Crystal	Space group	Case	Functional	Result
LiAsSe2	C2/m	neutral Li vacancy, 32-atom cell	DFT-PBEsol	average outward displacement of the defect's nearest neighbors 0.011 Å; max. displacement of host atoms 0.070 Å
TiCrC2	R-3m	Mo substituting for Cr (Mo_{Cr}), 1/7 substitution	DFT-PBEsol	substitutional energy -0.19 eV
AlPb(100)	C2/m	10.6 Å thick film	EAM (force field)	surface energy 0.50 J m-2
MoSeTe	Pnma	sheet, 1 layer	r2SCAN+D3(BJ)	mean distance to the closest neighbouring atom 2.590 Å; thickness between the outermost atoms 3.744 Å; cell parameter a 3.417 Å; unit-cell parameter b 5.900 Å